Simulation summary

Calculations on Hf1 Li1 O6 Y1 Zr1 (space group I-4, no. 82) with DFT (PBE) yield an electron effective mass of 1.24 m_e.

Calculations on barium ditelluride (space group I4/mcm, no. 140) (ε_biax = -1% in the (001) plane) with DFT (PBE) (remark: doubtful: the gap is so narrow that the bands may be inverted) yield an electron effective mass of 0.35 m_e.

Calculations on Al1 Cu2 O4 Sc1 (space group P-3m1, no. 164) with RPBE yield an electron effective mass of 0.57 m_e.

With r2SCAN meta-GGA, we obtain for SrCaTi2O6 (space group P4/mmm) (on the lattice of SrCaHf2O6) (remark: doubtful) an electron effective mass of 0.70 m_e.

Calculations on rhombohedral bismuth ferrite (space group R3c, no. 161) (ε_biax = +1.2% in the (0001) plane) with mBJ yield an electron effective mass of 4.16 m_e.

Calculations on cubic calcium zirconate with revPBE yield an electron effective mass of 0.54 m_e.

Calculations on Li3 Nb1 S1 Te3 (space group R3m, no. 160) with PBEsol+SOC yield an electron effective mass of 1.37 m_e.

With DFT (PBEsol), we obtain for B2 Ga1 P3 (space group I-4m2, no. 119) an electron effective mass of 0.33 m_e.

With DFT-LDA, we obtain for ordered Ga₀.₆Al₀.₄P₀.₈As₀.₂ (space group Cm, no. 8) (remark: doubtful) an electron effective mass of 0.36 m_e.

With WC, we obtain for ordered Ba₀.₅Sr₀.₅TiO₃ (space group P4mm, no. 99) an electron effective mass of 0.57 m_e.

With DFT-LDA, we obtain for ordered Mg₀.₅Zn₀.₅SiO₃ (space group Pmc2₁, no. 26) (at the lattice parameters of MgZnGe₂O₆) an electron effective mass of 0.28 m_e.

Measurements on SiO2 (amorphous) find an electron mass of 0.5 m_e (film, tunnelling effective mass, thermally grown thin oxide, Fowler-Nordheim tunnelling). Calculations on silica (space group P2₁3, no. 198) (+2.4% [110] uniaxial strain) with PBE+D3 yield an electron effective mass of 0.61 m_e.

Measurements on SiC (alpha, wurtzite, P63mc) find an electron mass of 0.6 m_e (300 K). Calculations on SiC (space group P63/mmc) with r2SCAN meta-GGA yield an electron effective mass of 0.20 m_e.

With GLLB-SC, we obtain for Ga2SeS (space group P-6m2) (-3.6% biaxial strain in the (0001) plane, other dimensions held) (remark: doubtful) an electron effective mass of 0.46 m_e.

With SCAN, we obtain for Bi1 Sb1 Se3 (space group Pmc2₁, no. 26) (remark: doubtful) an electron effective mass of 0.25 m_e.

Calculations on ordered Sc₀.₂₅Al₀.₇₅N (space group Cm, no. 8) with r2SCAN meta-GGA (remark: doubtful) yield an electron effective mass of 0.33 m_e.

With DFT (PBEsol), we obtain for In2GeSiO7 (space group Cm) (-1.5% uniaxial strain along [100]) an electron effective mass of 0.30 m_e.

Calculations on Al1 Ir4 Li1 O8 (space group F-43m, no. 216) with DFT (PBE) yield an electron effective mass of 0.55 m_e.

With r2SCAN meta-GGA, we obtain for KLaHfO4 (space group P4/nmm) (on the lattice of KLaTiO4) an electron effective mass of 0.97 m_e.

With revPBE+D3(BJ), we obtain for sodium carbonate (space group C2/m, no. 12) (ε_biax = +3.6% in the (100) plane) an electron effective mass of 0.63 m_e.

With vdW-DF2, we obtain for Ag1 Cl2 Na1 (space group P3m1, no. 156) an electron effective mass of 0.43 m_e.

Calculations on cubic potassium hexabromostannate with r2SCAN meta-GGA yield an electron effective mass of 0.34 m_e.

With rev-vdW-DF2, we obtain for ordered Mg₀.₅Zn₀.₅Cl₂ (space group P-4m2, no. 115) (-2% [110] uniaxial strain) an electron effective mass of 0.44 m_e.

Calculations on Mg2 O3 Zn1 (space group P-3m1, no. 164) (ε_biax = +1% in the (11-20) plane) with optB88-vdW yield an electron effective mass of 0.30 m_e.